Calculated properties

Within r²SCAN, Sc3Pt2In3 (space group P-62m) is found to have a density of 8.92 g/cm³, an energy above competing phases of -30 meV/atom, a cohesive energy of 4.79 eV/atom and a states at Fermi level of 0.56 per eV per atom.
Gd3Cu4P4O2 (space group I4/mmm) was studied in r2SCAN+U, where its free path beyond which half of the heat is carried at 300 K by the Boltzmann equation in r2SCAN+U equals 19.0 nm and its share of the heat-carrying phonons' scattering that is by four-phonon collisions at 300 K by the Boltzmann equation in r2SCAN+U equals 17.6 %.
Within r²SCAN, tungsten tetraboride (20-21) (space group P6$_3$/mmc, hexagonal) is found to have a surface energy of 3.04 J/m².
ThRh2Au (space group P4/mmm) was studied in r²SCAN, where its volume equals 18.3 Å³ per atom.
Lu$_2$WO$_6$ (space group P4$_2$/mnm, tetragonal) was studied in r²SCAN, where its shear modulus equals 83 GPa and its Young's modulus equals 216 GPa.
BaMg$_5$Bi$_4$ (space group P-3m1, trigonal) was studied in r²SCAN, where its volume equals 31.1 Å³ per atom.
rutile SnO2 (space group P42/mnm) was studied in r²SCAN, where its lattice thermal conductivity along a at 300 K by the Boltzmann equation in r2SCAN equals 39.25 W/(m K), its lattice thermal conductivity along b at 300 K by the Boltzmann equation in r2SCAN equals 39.25 W/(m K), its lattice thermal conductivity along c at 300 K by the Boltzmann equation in r2SCAN equals 59.83 W/(m K), its free path beyond which half of the heat is carried at 300 K by the Boltzmann equation in r2SCAN equals 80.5 nm, its mean lattice thermal conductivity with one isotope of each element at 300 K by the Boltzmann equation in r2SCAN equals 48.73 W/(m K) and its share of the heat-carrying phonons' scattering that is by four-phonon collisions at 300 K by the Boltzmann equation in r2SCAN equals 3.8 %. Experiment gives it a thermal conductivity of 55 W/(m K) (rutile, in the basal plane) and a thermal conductivity of 51.4 W/(m K) (tetragonal, single crystal, along c, 298 K, laser flash).
La$_3$BiTe$_2$ (space group P-3m1, trigonal) was studied in r²SCAN, where its density equals 6.94 g/cm³, its energy above competing phases equals 5 meV/atom, its cohesive energy equals 4.77 eV/atom and its states at Fermi level equals 0.54 per eV per atom.